{"formula": "Cs2BaCo2O6", "sg": "C2/m", "xc": "r2SCAN+U", "theoretical least direct gap [eV]": 1.06}
{"formula": "Pb₄Zn₂Si₃O₁₁(SO₄)", "sg": "P2₁, monoclinic", "xc": "HSE06", "theoretical least direct gap [eV]": 4.82, "theoretical band gap with spin-orbit coupling [eV]": 4.42, "theoretical least direct gap with spin-orbit coupling [eV]": 4.45}
{"formula": "Rb₂PtI₂Cl₄", "sg": "I4/mmm, tetragonal", "xc": "HSE06", "theoretical least direct gap [eV]": 1.78, "theoretical band gap with spin-orbit coupling [eV]": 1.29, "theoretical least direct gap with spin-orbit coupling [eV]": 1.59}
{"formula": "elpasolite Cs₂NaGdBr₆", "xc": "HSE06", "theoretical least direct gap [eV]": 5.26}
{"formula": "Mn₃O₄F₂", "sg": "P-1, triclinic", "xc": "HSE06", "theoretical least direct gap [eV]": 1.51}
{"formula": "iron(III) bromide", "sg": "R-3, rhombohedral", "xc": "HSE06", "theoretical least direct gap [eV]": 2.36}
{"formula": "Rb₂VF₄", "sg": "I4/mmm, tetragonal", "xc": "r2SCAN+U", "theoretical least direct gap [eV]": 2.47}
{"formula": "Li2NbCl6", "sg": "Pnnm", "xc": "HSE06", "theoretical least direct gap [eV]": 1.73}
{"formula": "magnesium hexafluorotitanate", "sg": "Fm-3m, cubic", "xc": "HSE06", "theoretical least direct gap [eV]": 6.86, "theoretical band gap with spin-orbit coupling [eV]": 6.83}
{"formula": "CuMnAm₂O₆", "sg": "P2₁/c, monoclinic", "xc": "HSE06", "theoretical least direct gap [eV]": 0.90}
{"formula": "CuCoZrS4", "sg": "Imma", "xc": "HSE06", "theoretical least direct gap [eV]": 0.86, "theoretical band gap with spin-orbit coupling [eV]": 0.86}
{"formula": "ZnNi₂O₄", "sg": "P1, triclinic", "xc": "HSE06", "theoretical least direct gap [eV]": 1.35}